First-principles data

phonons at Γ and the response to a field (r2SCAN+rVV10) predicts that As1 Ge1 P1 (space group Pbam) (temperature: 900, bands: hse06, carriers: holes, doping: 19) has a static relative permittivity supplied to AMSET of 12.3 and a polar phonon effective energy ħω_eff of 34 meV.

phonons at Γ and the response to a field (r2SCAN+rVV10) gives LiAlGe6 (space group P-1) (temperature: 900, bands: hse06, carriers: holes, doping: 19) a static relative permittivity supplied to AMSET of 18.8 and a polar phonon effective energy ħω_eff of 37 meV.

phonons at Γ and the response to a field (r2SCAN) predicts that Ba1 Bi1 K1 (space group Pnma) (temperature: 600, bands: hse06, carriers: electrons, doping: 19) has a static relative permittivity supplied to AMSET of 17.1 and a polar phonon effective energy ħω_eff of 11 meV.

phonons at Γ and the response to a field (r2SCAN) gives MgNb2Co3Sb3 (space group Imm2) (temperature: 600, bands: hse06, carriers: holes, doping: 19) a static relative permittivity supplied to AMSET of 29.4 and a polar phonon effective energy ħω_eff of 37 meV.

phonons at Γ and the response to a field (r2SCAN) gives Ag1 Cu1 Hg1 Si1 Te4 (space group I-4) (temperature: 600, bands: hse06, carriers: holes, doping: 19) a static relative permittivity supplied to AMSET of 16.1 and a polar phonon effective energy ħω_eff of 10 meV.

phonons at Γ and the response to a field (r2SCAN+rVV10) gives Al1 Na1 Sn5 (space group P1) (temperature: 900, bands: hse06, carriers: holes, doping: 19) a static relative permittivity supplied to AMSET of 19.6 and a polar phonon effective energy ħω_eff of 10 meV.

phonons at Γ and the response to a field (r2SCAN+rVV10) predicts that Au2 Ba1 S2 (space group I4₁/amd) (temperature: 600, bands: hse06, carriers: holes, doping: 19) has a static relative permittivity supplied to AMSET of 13.1 and a polar phonon effective energy ħω_eff of 11 meV.

phonons at Γ and the response to a field (r2SCAN) gives ScInS2 (space group R-3m) (temperature: 600, bands: hse06, carriers: holes, doping: 19) a static relative permittivity supplied to AMSET of 69.3 and a polar phonon effective energy ħω_eff of 23 meV.